At the PET-OMat-S (machine-learned potential) level, MgMnCu₂S₄ [I4̄2m] (remark: without LO-TO splitting) shows a highest Γ-point phonon frequency of 345 cm-1.

At the PET-OMat-S (machine-learned potential) level, WMn₂ [P6₃/mmc] shows a VRH shear modulus G of 100.5 GPa, a Hill Young's modulus EH of 266.9 GPa, an elastic tensor component C11 of 396.5 GPa, an elastic tensor component C12 of 193.2 GPa, an elastic tensor component C13 of 185.5 GPa and an elastic tensor component C33 of 410.9 GPa.

According to r²SCAN, a thin film exposing the (001) face of MoCo₂ (approximately 8 Å in thickness, {0001}-oriented in the parent hexagonal frame, nickel in place of the outermost cobalt) has a D(E) averaged from about 0.2 eV below to about 0.2 eV above EF of 1.081 states/eV per atom, a spin polarization ratio near the Fermi energy of -14.31 % and a maximum local spin moment of 1.099 μ_B.

At the GGA-PBEsol level, Ba₂Ca₇ [P3̄1m] shows a formation energy from the elements of 0.03 eV per atom.